Zr2CuGa2 (C2/m) by r2SCAN => per-atom electron population of the occupied Zr(4d) states 3.0, occupied Zr 4d band center relative to the Fermi level -1.67 eV, per-atom electron population of the occupied Cu(3d) states 9.6, occupied Cu 3d band center relative to the Fermi level -3.45 eV, per-atom electron population of the occupied Ga(4s) states 1.1, occupied Ga 4s band center relative to the Fermi level -6.73 eV
La2SnCl2 (P-3m1, #164) by r2SCAN+rVV10 => per-atom electron population of the occupied Sn(5p) states 3.2, VBM-referenced center of mass of the occupied Sn 5p partial DOS -0.77 eV, per-atom electron population of the occupied Cl(3p) states 5.4, VBM-referenced center of mass of the occupied Cl 3p partial DOS -5.34 eV
Sc3Mg2Pd3 (P63/mcm, #193) by r2SCAN => width of the hyperbolic frequency range 0.00 eV, average interband ε₂ between 800 and 2500 nm 50
RbBi(SO4)2 (R-3, #148) by r2SCAN => average net Bader charge per Rb atom 0.92 e, average net Bader charge per Bi atom 2.20 e, average net Bader charge per S atom 4.06 e, average net Bader charge per O atom -1.40 e